ligand dissociation step *Hf(N(CH₃)₂)3 → *Hf(N(CH₃)₂)2 + *N(CH₃)₂ over the Hf–N-terminated HfN (100) facet by rev-vdW-DF2 -> stretched Hf-N bond length in the TS geometry (bond breaking) 3.33 Å, absolute value of the transition-state imaginary frequency, frozen slab 137 cm⁻¹, net adsorbate charge at the transition state from Bader analysis -0.69 e, ΔE_ZPE‡ for the forward reaction -0.02 eV